Calculated properties

GGA-PBE gives B2 BeNi (remark: without LO-TO splitting) a highest optical phonon frequency at Γ of 478 1/cm.